crystal, case, method, remark, max. Co-C bond length (adsorbate) [Å], C–O bond distance in the adsorbate [Å], Co–N bond distance in the adsorbate [Å], N–O bond distance in the adsorbate [Å]
Co(CO)3(NO) adsorbed on Si-terminated CoSi2(111) precovered with 2.7 O per nm², 1.12 nm² cell, rev-vdW-DF2, the surface itself rearranges, 1.80, 1.15, 1.66, 1.16